Computed values

metathesis reaction WCl6 + AlH3 → WHCl5 + AlH2Cl in the gas phase | CCSD(T)//ωB97X-D3(BJ) (remark: not checked against measurements) | 298 K reaction enthalpy -87.4 kJ mol⁻¹
In-Ga-Zn oxide (amorphous, 1:3:6 metal atomic ratio), O atom (neighbours Ga at 1.86 Å (which has 4 O), Zn at 1.96 Å (4 O), In at 2.15 Å (6 O); 2.49 Å from the defect) at an O vacancy (charge +2; the missing O was bonded to 1 Ga and 3 Zn; nearest metals Zn at 2.1 Å, Ga at 2.3 Å, Zn at 2.5 Å, Zn at 2.6 Å and Zn at 3.1 Å) | r2SCAN (remark: such values missed their lab check; a learned potential made the glass; includes a lasting rearrangement of the glass; the sign means little, as η is near 1) | ¹⁷O quadrupole coupling constant (C_Q) 4.39 MHz | η (EFG) 0.94
p(2×1)-O/Mo(110) (0.5 ML, threefold hollow), Al atom (in CH3AlCl; bonded to C and Cl, and to 2 O of the surface) of reacted AlMe2Cl (split into CH3AlCl (on Mo and O) and CH3 (on Mo)), adsorbate coverage of 0.89 per nm² | PBEsol ΔSCF on r2SCAN+rVV10 geometries (remark: its lab check passed, but had no case like this; its calibration, in a metal, may not carry over; other products may be lower) | Fermi-referenced Al 2p3/2 XPS binding energy calibrated to a single measured peak 74.14 eV
gaseous SiH(NEt2), name: (diethylamido)hydridosilicon | ωB97X-D3(BJ) | q_Hirshfeld(Si) 0.13 e | net Hirshfeld charge on the single-atom hydrogen ligand of the central silicon -0.11 e | total Hirshfeld charge of the N(C2H5)2 fragment -0.02 e
4H-SiC [P63mc, no. 186], (Ga_Si–V_C) defect complex, Si on h and C on k, m = 1 μB at charge 0, m = 0 μB at charge -1, q = 0 in a metastable configuration | r2SCAN | generalised configuration coordinate offset ΔQ between the 0 and -1 charge states 2.08 amu^½ Å | largest single-atom relaxation between charge states 0 and -1 0.17 Å
Br-adsorbed Ru(0001) (θ = 4.0 Br/nm², initially adsorbate-free surface), reaction 1/2 Br2(g) → Br(surface), periodic surface cell, 0.76 nm² in area | r2SCAN+rVV10 (remark: this method missed its lab check) | integral reaction energy at this coverage, averaged from zero coverage -2.77 eV | mean differential reaction energy over the coverage step from 1.3 per nm² to this coverage -2.78 eV
In-Ga-Zn oxide (amorphous, 1:1:2 metal atomic ratio), O atom (bonded to 1 In and 3 Zn at 1.92 to 2.29 Å) (the lower in coupling of 2 such), pristine, quenched model 6 | r2SCAN (remark: such values missed their lab check; a learned potential made the glass; the sign means little, as η is near 1) | ¹⁷O quadrupole coupling constant (C_Q) -2.06 MHz | η (EFG) 1
dissociative electron attachment to gas-phase OsF5 yielding OsF4⁻ + F | ωB97M-V//ωB97X-D3(BJ) (remark: not checked against measurements) | thermodynamic threshold energy at 0 K -0.98 eV
perovskite polymorph of BaTiO3, (001) film coherently strained to SrVO3, space group P4mm, pseudocubic axes with a ≤ b | LDA (remark: not checked against measurements) | cell length a 3.776 Å | unit-cell edge length b 3.776 Å | c 4.264 Å | volume per formula unit 60.81 Å3 | average cation–anion–cation bond angle between linked octahedra 169.6 °
clean W(110) surface, reaction [C5H4N]* + HfI4 → I* + [C5H4N]HfI3* at a full inhibitor layer of pyridine (bound by pyridine → C5H4N* + ½ H2; 4.7 per nm²), less one molecule per cell,, 1.48 nm² of surface per supercell | r2SCAN+rVV10 (remark: not checked against measurements; from a constrained structure, not a true saddle; the top may be a constrained point on the way into the layer) | transition-state energy relative to the separated reactants -0.36 eV
α-cristobalite SiO2(101) with 4.9 single silanols per nm², etch step (*O)SiF3 + CH2F2(g) → *OCH2F + SiF4(g) (CH2F2 breaking the last Si-O back bond; once the site has reacted with 2 HF), 1.63 nm² cell | transition-state theory on r2SCAN+rVV10 (remark: this method missed its lab check on barriers) | log10 reaction rate (s⁻¹ per free site, from gas, 1 Torr, 25 °C) -33.1 | log10 reaction rate (s⁻¹ per free site, from gas, 1 Torr, 250 °C) -19.0 | log10 reaction rate (s⁻¹ per free site, from gas, 1 Torr, 600 °C) -11.2 | log10(k/s⁻¹) for barrier crossing from the adsorbed state at 25 °C -29.1 | log10(k/s⁻¹) for barrier crossing from the adsorbed state at 250 °C -12.3 | log10(k/s⁻¹) for barrier crossing from the adsorbed state at 600 °C -3.3
In-Ga-Zn oxide (amorphous, 4:2:3 metal atomic ratio), O atom (bonded to 2 In, 1 Ga and 1 Zn; to 1 In, 1 Ga and 1 Zn without the defect; 2.61 Å from the defect) at an O vacancy holding two H (charge 0; as two H on metals; the missing O was bonded to 3 In and 1 Zn; nearest metals Zn at 2.1 Å, In at 2.2 Å, In at 2.3 Å, In at 2.5 Å and Zn at 3.1 Å) | LAK on r2SCAN geometries (remark: such values missed their lab check; a learned potential made the glass) | ¹⁷O quadrupole coupling constant (C_Q) 2.03 MHz